| Crystal | Symmetry | Method | Electron mobility at 600 K (AMSET) [cm²/Vs] | Peak n-type thermoelectric power factor S²σ at 600 K from AMSET [μW/(cm K²)] | Seebeck coefficient calculated with AMSET at 600 K and an electron concentration of 10¹⁹ cm⁻³ [uV/K] | Maximum n-type thermoelectric figure of merit at 600 K for an assumed κ_L | Electron drift mobility along the second-best axis at T = 600 K from AMSET [cm²/Vs] | Intrinsic electron–polar-phonon scattering rate at 600 K [per ps] |
|---|---|---|---|---|---|---|---|---|
| Tl2HfTe3 | P21/m | AMSET without the carriers' screening of phonons (r²SCAN's bands fitted to HSE06's, with spin-orbit coupling) | 11 | 7.1 | -201 | 0.35 | 3 | 230.2 |